Calculated properties

LiMnGe<sub>2</sub>O<sub>6</sub> (C2/c) by r2SCAN+U => density 4.69 g/cm³, energy above competing phases 22 meV/atom
Cs2PuO2Cl4 (C2/m) by r2SCAN+rVV10 => formation energy -2.4 eV per atom
Si<sub>4</sub>H<sub>11</sub>Cl<sub>3</sub> (P1) by r2SCAN+D4 => density 1.30 g/cm³, energy above competing phases 137 meV/atom
LiErO<sub>2</sub> (I4/mcm) by DFT (r2SCAN) (remark: 4f levels left out) => theoretical band gap 1.7 eV
LaPtI (Pnma) by DFT-PBE => net magnetic moment 0.0 μB per atom
Cs2CaScI6 (P-6m2) by r2SCAN+rVV10 => formation energy -1.7 eV per atom
Sc<sub>2</sub>Ta<sub>6</sub>Be<sub>2</sub>C<sub>9</sub> (R-3m) by DFT (r2SCAN) => formation energy -0.7 eV per atom
NiBO<sub>3</sub> (R-3c) by r2SCAN+rVV10 => volume 8 Å³ per atom
Fe2AsSe3 (C2/m) by r2SCAN+rVV10 => formation energy -0.3 eV per atom
RbMn2O3 (C2221) by r2SCAN+U => formation energy -1.7 eV per atom
Sr<sub>4</sub>NiTaO<sub>8</sub> (Imma) by r2SCAN+U (remark: the magnetic order is undecided) => largest atomic moment 1.24 μB, magnetisation 0.06 T, lead of parallel spins over the best other order 0.0 meV per magnetic atom
Cs<sub>2</sub>HgGePo<sub>4</sub> (I-42m) by r2SCAN+rVV10 => bulk modulus 18 GPa
LiMg<sub>2</sub>AlTe<sub>4</sub> (Pc) by HSEsol => net magnetic moment 0.0 μB per atom
LaMgNi<sub>4</sub>B<sub>4</sub> (C2) by DFT (r2SCAN) => net magnetic moment 0.0 μB per atom
CsRb3O2 (P-4m2) by r2SCAN+rVV10 => net magnetic moment 0.0 μB per atom
RuB (I4<sub>1</sub>md) by DFT (r2SCAN) => shear modulus 147 GPa, Young's modulus 382 GPa
Na<sub>2</sub>Pb<sub>2</sub>Fe<sub>5</sub>O<sub>11</sub> (C2) by a learned potential, which relaxed it where DFT didn't => volume, as a learned potential alone relaxes it 15.94 Å³ per atom, formation energy, as a learned potential alone relaxes it -1.441 eV per atom, energy above rivals, as a learned potential alone relaxes it 199 meV per atom
NaAlSi<sub>2</sub>N<sub>4</sub> (Pc) by DFT (r2SCAN) => formation energy -1.2 eV per atom
BiU<sub>2</sub>O<sub>2</sub> (I4/mmm) by DFT (r2SCAN) => volume 20 Å³ per atom
Sc<sub>2</sub>RuB<sub>6</sub> (P6/mmm) by DFT-PBE => formation energy -0.6 eV per atom
MnSb<sub>2</sub>Se<sub>4</sub> (C2/m) by r2SCAN+rVV10 => volume 26 Å³ per atom
LiCrSiO<sub>4</sub> (Cmcm) by r2SCAN+U => net magnetic moment 0.0 μB per atom
Rb<sub>2</sub>FeTe<sub>2</sub> (Ibam) by DFT (r2SCAN) => density 4.15 g/cm³, energy above competing phases 16 meV/atom, cohesive energy 2.99 eV/atom
BaSr3CuO5 (Cmcm) by DFT (r2SCAN) => net magnetic moment 0.0 μB per atom